G0W0@r2SCAN gives B2CN (Amm2, orthorhombic) an inelastic mean free path (IMFP) of 5 eV electrons from G₀W₀ of 1.3 nm, a quasihole lifetime at 2 eV from one-shot GW of 1.8 fs and a G0W0 hole inelastic mean free path at 2 eV of 1.1 nm.